DFT results

Calculations on TaHf5O12 (C2/m) with r2SCAN yield a volume per atom of 12.3 Å3/atom.
With HSE06@PBE, we obtain for LaYAl2O6 (lanthanum yttrium aluminum oxide) (Imm2) a calculated direct gap E_g,dir of 6.008 eV.